Calculated properties

RPBE//rev-vdW-DF2 gives the reaction Co(iPr-amd)2* → Co(CH3CH(CH2)NC(CH3)NCH(CH3)CH3)(iPr-amd)* + H* on Co/Si-terminated CoSi(100) precovered with 5.1 Cl per nm² (1.56 nm² cell, iPr-amd: N,N'-diisopropylacetamidinate) (remark: the surface itself rearranges; the layer rearranges into a higher form than its reference, and a lower one may exist; the clean surface was searched harder than the layer; may be bound too weakly, as this method favours another spin; it binds differently on the clean surface) a coverage-induced shift of the transition-state energy from its clean-surface value, both relative to the gas phase of 5.25 eV. r2SCAN-D4//ωB97X-D3(BJ) predicts that the gas-phase dissociative ionization e⁻ + LaH(iPr)2 → La(iPr)2⁺ + H + 2 e⁻ (remark: not checked against measurements) has an Eth (thermochemical, 0 K) of 7.24 eV. DFT-HSE06 gives a Mn-for-Ge substitution (Mn_{Ge}) in quartz-type germanium(IV) oxide (remark: less sure for a partly filled d or f shell; a charge may not be stable; the host's gap may be too narrow; this method missed its lab check) a (-1/-2) defect level above the top of the valence band of 5.32 eV and a (-1/-2) defect level below the bottom of the conduction band of 0.26 eV. r2SCAN-D4/SMD//B3LYP-D4 with 12 explicit outer waters predicts that the reduction half-reaction of [TiF(OH)4(H2O)]⁻ in aqueous solution, [TiF(OH)4(H2O)]⁻ + H⁺ + e⁻ → [TiF(OH)3(H2O)2]⁻ (remark: the method's mean absolute error on like measurements is 0.30 V) has a standard reduction potential E° versus the standard hydrogen electrode of -0.98 V. optB88-vdW on rev-vdW-DF2 geometries gives an ordered monolayer of the carboxylic acid C11H5F17O2 (R-COOH → RCOO* + H*, R = 1H,1H,2H,2H-perfluorodecyl, H* on a surface anion) on bare tetragonal SrTiO3(001), TiO2-ended (3.3 molecules per square nanometre, with 1 in the computational cell) (remark: not checked against measurements) a reaction energy per molecule relative to the uncoated surface and gas-phase molecules (negative = favorable) of -3.33 eV. r2SCAN+rVV10 gives the reaction Si-O + HF → Si-F + H-O of one molecule with one Si-O bond in amorphous Na2Si2O5 (at one 1.57 Å bond picked for a low transition state, with the attacked Si bonded to 4 O, and the leaving O to 1 Si and 3 Na at angles of 94°, 99° and 127° to the bond, in the product) (remark: a learned potential made the glass; other bonds change too; the attacked bond doesn't fully break) a Si–O distance for the scissile bond (attacked to departing atom) of 1.67 Å, a r(Si_attacked–F_molecule) of 1.74 Å, a distance between the F of the molecule and the transferred H of 2.32 Å and an O(leaving)–H(transferred) distance of 1.00 Å. r2SCAN+rVV10 gives the ligand transfer F* + Hhfac → hfac* + HF, which hands hfac to a top Ca atom (originally bonded to 7 F) on (111) surface of CaF2 (simulation cell with a 1.52 nm² cross-section parallel to the surface) (remark: not checked against measurements) a pre-reaction adsorption energy, negative for a bound state of -0.98 eV and a ΔE_rxn (separated reactants → separated products) of 0.07 eV. RPBE + harmonic transition-state theory on rescaled rev-vdW-DF2 geometries and vibrations predicts that outward hopping of H at the Al termination of NiAl(100) (10.6 H nm⁻² adsorbed layer with 7 atoms per cell, most weakly bound atom from its lowest-energy site at depth 2.15 to 4.3 Å to its lowest-energy site at depth 0 to 2.15 Å, other atoms of the layer left on the surface, tunneling excluded) (remark: not checked against measurements) has a rate constant at 200 °C expressed as log₁₀(k/s⁻¹) of 7.4, a rate constant at 300 °C expressed as log₁₀(k/s⁻¹) of 8.4 and a rate constant at 400 °C expressed as log₁₀(k/s⁻¹) of 9.1. r2SCAN ΔSCF gives an O atom (of a hydroxyl; neighbours Ga at 2.10 Å (which has 5 O), Zn at 2.14 Å (5 O), In at 2.19 Å (6 O); H at 0.971 Å; 0.97 Å from the defect) at interstitial H (charge -1; as a hydroxyl; nearest metals Ga at 2.3 Å, Ga at 2.5 Å, Ga at 2.6 Å, Zn at 2.6 Å and In at 2.6 Å) in amorphous In-Ga-Zn oxide (In:Ga:Zn = 2:1:2) (remark: a learned potential made the glass; metals trap two of the electrons, and in HSE06 such forms are almost never as stable as charge +1; includes a lasting rearrangement of the glass; without the cell's charged background, about 0.2 eV higher per unit of positive charge) an EB(O 1s) − ⟨EB(O 1s, defect-free film)⟩ of 1.32 eV. HISS predicts that a regular Si-Si bond with added H and F near the interface of SiO2 on Si0.75Ge0.25(001) strained to Si (1.6 angstroms inside the Si0.75Ge0.25 from interface 1) (remark: one site in one model; the passivant doesn't stay bonded at the defect; the defect moves or rebonds away from this site; not checked against measurements) has a binding energy (positive if bound) relative to free H and F atoms, charge +2 before and after of 6.96 eV. ωB97M-V with measured sublimation enthalpies and rev-vdW-DF2's formation energy of the solid predicts that the reaction Co(CH2CHCH2)(CO)3(g) + 2 SiH2I2(g) → CoSi2(s) + 3/2 C2H2(g) + 3 CO(g) + 3 H2(g) + 2 I2(g) (remark: this method missed its lab check) has a heat of reaction at 298 K (ΔH) of 4.31 eV. HSE06-D3(BJ)//r2SCAN+rVV10 predicts that the reaction N-H* + N-Ta(NMe2)4* → (N)2Ta(NMe2)3* + HNMe2 (later ligand exchange; following N-H* + Ta(NMe2)5 → N-Ta(NMe2)4* + HNMe2; the grafted Ta is bonded to one NH of the surface) on β-Si3N4(0001) with 6.0 NH2 and 6.0 NH per nm² (1.50 nm² cell) (remark: not checked against measurements; may be largely strain) has a ΔE_rxn (to separated products) of 0.92 eV, a ΔE_rxn to the adsorbed products, prior to product desorption of 0.66 eV and an E_des of the gas-phase product of 0.26 eV.